single adatom of Pt at a step of type A (square microfacet) on Rh(111) by transition-state theory on PBEsol (remark: the same calculation in r2SCAN+rVV10 missed its lab check on barriers) → intralayer hop rate per path on the terrace, 25 °C 1.1e+09 s⁻¹, intralayer hop rate per path on the terrace, 100 °C 4.7e+09 s⁻¹, intralayer hop rate per path on the terrace, 250 °C 2.4e+10 s⁻¹, intralayer hop rate per path on the terrace, 400 °C 6.1e+10 s⁻¹